Q: What does DD-PBE0 on HSE06 geometries give for manganese in an interstitial position (Mn_i) in zinc-blende Si0.5Ge0.5 [F-43m] (an ordered alloy, charge 0, spin 3/2, about C3v symmetry, nucleus: Mn with 4 Si at 2.43 to 2.53 Å and 6 Ge at 2.77 to 2.86 Å, part of the defect and with the most spin) (remark: not checked against measurements; the ground state is unsure)?
A: The e²Qq/h (⁵⁵Mn) is 27.3 MHz.